Calculated properties

LAK on r2SCAN geometries predicts that an O atom (bonded to 3 In and 1 Ga; 3.33 Å from the defect) at interstitial H (charge +1; as a hydroxyl; nearest metals Ga at 2.5 Å, In at 2.7 Å, In at 2.8 Å, Ga at 3.1 Å and In at 3.1 Å) in amorphous In-Ga-O with In:Ga = 2:1 (remark: such values missed their lab check; a learned potential made the glass; includes a lasting rearrangement of the glass) has a ¹⁷O QCC (C_Q) of 2.38 MHz.

HSE06 on r2SCAN geometries gives an O atom (bonded to 3 Ga at 1.85 to 2.02 Å) in amorphous In-Ga-O with In:Ga = 1:2 (quenched structure 7, no defects) (remark: such values missed their lab check; a learned potential made the glass) a ¹⁷O QCC (C_Q) of 6.38 MHz.

HSE06 on r2SCAN geometries gives an O atom (bonded to 2 In and 1 Zn at 1.93 to 2.10 Å) in amorphous In-Zn-O with In:Zn = 1:2 (quenched structure 4, no defects) (remark: such values missed their lab check; a learned potential made the glass) a ¹⁷O QCC (C_Q) of 3.28 MHz.

HSE06 on r2SCAN geometries predicts that an O atom (bonded to 1 Ga and 2 Zn at 1.86 to 1.95 Å) in amorphous Ga-Zn oxide (Ga:Zn = 1:2) (defect-free, quenched sample 4) (remark: such values missed their lab check; a learned potential made the glass) has a ¹⁷O QCC (C_Q) of 4.52 MHz.

LAK on r2SCAN geometries predicts that an O atom (bonded to 3 In; to 4 In without the defect; 3.91 Å from the defect) at interstitial H (charge +1; as a hydroxyl; nearest metals In at 2.4 Å, In at 2.6 Å, In at 2.7 Å, In at 2.8 Å and In at 3.1 Å) in a-In–Ga–Zn–O with cation ratio In:Ga:Zn = 10:1:1 (remark: such values missed their lab check; a learned potential made the glass) has a ¹⁷O QCC (C_Q) of 3.49 MHz.

HSE06 on r2SCAN geometries gives an O atom (bonded to 1 In and 2 Ga at 1.83 to 2.12 Å) in a-In–Ga–Zn–O with cation ratio In:Ga:Zn = 1:4:1 (quenched structure 3, no defects) (remark: such values missed their lab check; a learned potential made the glass) a ¹⁷O QCC (C_Q) of 5.91 MHz.

HSE06 on r2SCAN geometries gives an O atom (bonded to 3 In and 2 Zn at 2.18 to 2.35 Å) in amorphous In-Zn oxide (In:Zn = 2:1) (defect-free, quenched sample 5) (remark: such values missed their lab check; a learned potential made the glass) a ¹⁷O QCC (C_Q) of 2.41 MHz.

HSE06 on r2SCAN geometries predicts that an O atom (bonded to 2 Ga and 1 Zn; 3.54 Å from the defect) at an O vacancy holding one H (charge +1; as H on metal; the missing O was bonded to 2 In and 2 Zn; nearest metals Zn at 2.0 Å, In at 2.1 Å, In at 2.4 Å, Zn at 2.5 Å and Zn at 3.5 Å) in a-In–Ga–Zn–O with cation ratio In:Ga:Zn = 2:1:3 (remark: such values missed their lab check; a learned potential made the glass) has a ¹⁷O QCC (C_Q) of -4.38 MHz.

HSE06 on r2SCAN geometries predicts that an O atom (bonded to 3 Ga at 1.84 to 2.03 Å) (the higher in coupling of 2 such) in amorphous In-Ga-O with In:Ga = 1:5 (quenched structure 3, no defects) (remark: such values missed their lab check; a learned potential made the glass) has a ¹⁷O QCC (C_Q) of 5.51 MHz.

HSE06 on r2SCAN geometries gives an O atom (bonded to 1 Ga and 3 Zn; 3.96 Å from the defect) at interstitial H (charge -1; as H on metal; nearest metals Zn at 1.6 Å, Zn at 1.8 Å, Zn at 2.6 Å, Ga at 2.9 Å and Ga at 3.4 Å) in a-In–Ga–Zn–O with cation ratio In:Ga:Zn = 1:3:6 (remark: such values missed their lab check; a learned potential made the glass; usually not the lowest form at this charge; includes a lasting rearrangement of the glass) a ¹⁷O QCC (C_Q) of -3.00 MHz.

DFT (r2SCAN) predicts that an O atom (bonded to 2 Ga at 1.82 to 1.84 Å) in amorphous Ga2O3 (a-Ga2O3) (quenched structure 6, no defects) (remark: such values missed their lab check; a learned potential made the glass; the sign means little, as η is near 1) has a ¹⁷O QCC (C_Q) of -5.48 MHz and an asymmetry ηQ of the quadrupole coupling tensor of 0.91.

HSE06 on r2SCAN geometries gives an O atom (bonded to 1 In and 2 Ga; 3.82 Å from the defect) at an O vacancy holding one H (charge +1; as H on metal; the missing O was bonded to 3 In; nearest metals In at 2.0 Å, In at 2.1 Å, In at 2.4 Å, Ga at 3.1 Å and Zn at 3.3 Å) in a-In–Ga–Zn–O with cation ratio In:Ga:Zn = 2:3:1 (remark: such values missed their lab check; a learned potential made the glass; the sign means little, as η is near 1) a ¹⁷O QCC (C_Q) of -5.58 MHz.

HSE06 on r2SCAN geometries predicts that an O atom (bonded to 2 Ga and 1 Zn; 2.83 Å from the defect) at interstitial H (charge -1; as H on metal; nearest metals Ga at 1.7 Å, Zn at 1.7 Å, Zn at 2.7 Å, Ga at 3.3 Å and Ga at 3.3 Å) in amorphous InGaZnO4 (remark: such values missed their lab check; a learned potential made the glass; usually not the lowest form at this charge; includes a lasting rearrangement of the glass) has a ¹⁷O QCC (C_Q) of 6.12 MHz.

LAK on r2SCAN geometries predicts that an O atom (neighbours Ga at 1.88 Å (which has 5 O), Ga at 1.88 Å (5 O), Ga at 1.93 Å (5 O); 3.79 Å from the defect) at interstitial H (charge -1; as H on metal; nearest metals Ga at 1.6 Å, Ga at 2.1 Å, Ga at 2.5 Å, Ga at 3.0 Å and Ga at 3.7 Å) in amorphous Ga-Zn-O with Ga:Zn = 5:1 (remark: such values missed their lab check; a learned potential made the glass; usually not the lowest form at this charge; includes a lasting rearrangement of the glass) has a ¹⁷O QCC (C_Q) of 4.13 MHz and an asymmetry ηQ of the quadrupole coupling tensor of 0.36.

DFT (r2SCAN) predicts that an O atom (bonded to 1 In and 2 Ga; 3.60 Å from the defect) at an O vacancy (charge +2; the missing O was bonded to 2 In and 2 Ga; nearest metals Ga at 2.0 Å, Ga at 2.1 Å, In at 2.6 Å, In at 2.7 Å and In at 3.6 Å) in amorphous In-Ga oxide (In:Ga = 3:1) (remark: such values missed their lab check; a learned potential made the glass) has a ¹⁷O QCC (C_Q) of 2.99 MHz and an asymmetry ηQ of the quadrupole coupling tensor of 0.55.

LAK on r2SCAN geometries gives an O atom (neighbours In at 2.06 Å (which has 5 O), In at 2.10 Å (5 O), In at 2.17 Å (5 O); 2.94 Å from the defect) at interstitial H (charge -1; as H on metal; nearest metals In at 1.8 Å, In at 2.0 Å, Ga at 3.1 Å, Ga at 3.5 Å and Ga at 3.7 Å) in amorphous In-Ga-O with In:Ga = 1:1 (remark: such values missed their lab check; a learned potential made the glass; usually not the lowest form at this charge) a ¹⁷O QCC (C_Q) of 3.53 MHz and an asymmetry ηQ of the quadrupole coupling tensor of 0.65.

DFT (r2SCAN) gives an O atom (bonded to 4 Zn; 3.13 Å from the defect) at an O vacancy holding two H (charge 0; as two H on metals; the missing O was bonded to 1 Ga and 3 Zn; nearest metals Ga at 1.6 Å, Zn at 2.1 Å, Zn at 2.2 Å, Zn at 3.0 Å and Zn at 3.5 Å) in amorphous Ga-Zn-O with Ga:Zn = 1:5 (remark: such values missed their lab check; a learned potential made the glass; includes a lasting rearrangement of the glass) a ¹⁷O QCC (C_Q) of -1.36 MHz and an asymmetry ηQ of the quadrupole coupling tensor of 0.84.

LAK on r2SCAN geometries gives an O atom (bonded to 2 Ga and 1 Zn; 2.65 Å from the defect) at an O vacancy holding two H (charge +2; as one H on metal and a hydroxyl; the missing O was bonded to 2 Ga and 2 Zn; nearest metals Ga at 1.9 Å, Zn at 1.9 Å, Ga at 2.4 Å, Zn at 2.5 Å and Zn at 3.3 Å) in amorphous Ga-Zn oxide (Ga:Zn = 2:1) (remark: such values missed their lab check; a learned potential made the glass) a ¹⁷O QCC (C_Q) of 4.59 MHz.

HSE06 on r2SCAN geometries predicts that an O atom (bonded to 2 In and 1 Ga at 1.82 to 2.17 Å) in a-In–Ga–Zn–O with cation ratio In:Ga:Zn = 4:1:1 (quenched structure 5, no defects) (remark: such values missed their lab check; a learned potential made the glass) has a ¹⁷O QCC (C_Q) of 3.93 MHz.

HSE06 on r2SCAN geometries gives an O atom (bonded to 3 In and 1 Zn; 3.09 Å from the defect) at an O vacancy (charge 0; the missing O was bonded to 4 In; nearest metals In at 1.9 Å, In at 2.3 Å, In at 2.5 Å, In at 2.7 Å and Zn at 3.1 Å) in amorphous In-Zn-O with In:Zn = 5:1 (remark: such values missed their lab check; a learned potential made the glass; it may ionize in a larger cell) a ¹⁷O QCC (C_Q) of -2.15 MHz.

DFT (r2SCAN) gives an O atom (bonded to 1 Ga and 3 Zn at 1.84 to 2.10 Å) in amorphous Ga-Zn-O with Ga:Zn = 1:1 (quenched structure 6, no defects) (remark: such values missed their lab check; a learned potential made the glass) a ¹⁷O QCC (C_Q) of -1.47 MHz and an asymmetry ηQ of the quadrupole coupling tensor of 0.18.

DFT (r2SCAN) predicts that an O atom (bonded to 3 Ga; 2.90 Å from the defect) at an O vacancy holding one H (charge -1; as H on metal; the missing O was bonded to 2 In and 2 Ga; nearest metals Ga at 1.6 Å, In at 2.1 Å, Ga at 2.2 Å, In at 2.8 Å and Zn at 3.4 Å) in a-In–Ga–Zn–O with cation ratio In:Ga:Zn = 3:2:1 (remark: such values missed their lab check; a learned potential made the glass; it may ionize in a larger cell; metals trap two of the electrons, and in HSE06 such forms are almost never as stable as charge +1) has a ¹⁷O QCC (C_Q) of 6.04 MHz and an asymmetry ηQ of the quadrupole coupling tensor of 0.28.